Calculated properties

r²SCAN predicts that Fe2Ni5Rh4 (C2/m) has a resistivity × MFP, worst axis of 14.3 ×10⁻¹⁶ Ω m² and a charge-current spin polarization P_j of 52 %. r²SCAN gives tetragonal V7Ge (I4/mmm, no. 139) a resistivity × MFP, worst axis of 21.9 ×10⁻¹⁶ Ω m². r2SCAN+rVV10 predicts that hexagonal Sr2ZnAs2 (P-6m2, no. 187) has a resistivity × MFP, worst axis of 728 ×10⁻¹⁶ Ω m². r²SCAN gives rhombohedral Co2Ni3 (R-3m, no. 166) a resistivity × MFP, worst axis of 10.4 ×10⁻¹⁶ Ω m² and a charge-current spin polarization P_j of 38 %. r²SCAN predicts that monoclinic Y2NiAg (P2_1/m, no. 11) has a resistivity × MFP, worst axis of 27.1 ×10⁻¹⁶ Ω m². r²SCAN gives tetragonal CuAu4Zn3 (I4/mmm, no. 139) a resistivity × MFP, worst axis of 8.56 ×10⁻¹⁶ Ω m². r²SCAN predicts that trigonal ScZr3Al8 (P3m1, no. 156) has a resistivity × MFP, worst axis of 29.4 ×10⁻¹⁶ Ω m². r²SCAN gives Ca4Tl3Sn (P4/mmm) a resistivity × MFP, worst axis of 14.9 ×10⁻¹⁶ Ω m². r²SCAN predicts that Pd14GaGe (Amm2) has a resistivity × MFP, worst axis of 14.6 ×10⁻¹⁶ Ω m². r²SCAN gives orthorhombic Dy2OsB6 (Pbam, no. 55) a resistivity × MFP, worst axis of 124 ×10⁻¹⁶ Ω m². r²SCAN predicts that monoclinic La2AuSi (P2_1/m, no. 11) has a resistivity × MFP, worst axis of 25.2 ×10⁻¹⁶ Ω m². r²SCAN gives monoclinic ScPt2Zn2 (P2_1/m, no. 11) a resistivity × MFP, worst axis of 20.0 ×10⁻¹⁶ Ω m². r²SCAN predicts that hexagonal NbNiZn (P-62m, no. 189) has a resistivity × MFP, worst axis of 52.4 ×10⁻¹⁶ Ω m². r²SCAN gives monoclinic CoCu2Al8 (C2/m, no. 12) a resistivity × MFP, worst axis of 23.9 ×10⁻¹⁶ Ω m². r²SCAN gives Ba2CoCuN (P4/mmm) a resistivity × MFP, worst axis of 29.1 ×10⁻¹⁶ Ω m². r²SCAN gives orthorhombic La3Pd5Al6 (Pmmn, no. 59) a resistivity × MFP, worst axis of 68.3 ×10⁻¹⁶ Ω m². r²SCAN gives La2NiCuZn4 (Amm2) a resistivity × MFP, worst axis of 35.3 ×10⁻¹⁶ Ω m². r²SCAN gives tetragonal Ca2Pt4InAl3 (P-4m2, no. 115) a resistivity × MFP, worst axis of 27.9 ×10⁻¹⁶ Ω m². r²SCAN gives Rh3ZnIn2 (P4/mmm) a resistivity × MFP, worst axis of 24.1 ×10⁻¹⁶ Ω m². r2SCAN+rVV10 predicts that monoclinic Sr2AgBi2 (C2/m, no. 12) has a resistivity × MFP, worst axis of 245 ×10⁻¹⁶ Ω m². r²SCAN gives trigonal MgRh3Ga2 (P-3m1, no. 164) a resistivity × MFP, worst axis of 25.7 ×10⁻¹⁶ Ω m². r²SCAN gives tetragonal TaCrPd6 (P4/mmm, no. 123) a resistivity × MFP, worst axis of 76.1 ×10⁻¹⁶ Ω m². r²SCAN predicts that monoclinic Sc3NiGa3 (C2/m, no. 12) has a resistivity × MFP, worst axis of 49.0 ×10⁻¹⁶ Ω m². r²SCAN gives orthorhombic Ti2TaCo3 (Imma, no. 74) a resistivity × MFP, worst axis of 15.0 ×10⁻¹⁶ Ω m² and a charge-current spin polarization P_j of 22 %. r²SCAN gives tetragonal Ni4PdCu4 (I4/mmm, no. 139) a resistivity × MFP, worst axis of 11.1 ×10⁻¹⁶ Ω m². r²SCAN predicts that Ba2RhPd4Sb3 (P-4m2) has a resistivity × MFP, worst axis of 34.5 ×10⁻¹⁶ Ω m² and a charge-current spin polarization P_j of 18 %. r²SCAN gives orthorhombic YZn (Cmcm, no. 63) a resistivity × MFP, worst axis of 24.5 ×10⁻¹⁶ Ω m² and a charge-current spin polarization P_j of 10 %. r²SCAN gives monoclinic Fe2PdPt8 (C2/m, no. 12) a resistivity × MFP, worst axis of 17.6 ×10⁻¹⁶ Ω m² and a charge-current spin polarization P_j of 30 %. r²SCAN gives orthorhombic ScZrSe2 (Imm2, no. 44) a resistivity × MFP, worst axis of 82.1 ×10⁻¹⁶ Ω m² and a charge-current spin polarization P_j of 3 %. r²SCAN predicts that tetragonal MgHf2ZrN (P4/mmm, no. 123) has a resistivity × MFP, worst axis of 16.0 ×10⁻¹⁶ Ω m². r²SCAN gives tetragonal Y4ZrCu5 (P4/mmm, no. 123) a resistivity × MFP, worst axis of 23.4 ×10⁻¹⁶ Ω m² and a charge-current spin polarization P_j of -24 %. r²SCAN gives LaRhAl3 (I4mm) a resistivity × MFP, worst axis of 20.9 ×10⁻¹⁶ Ω m².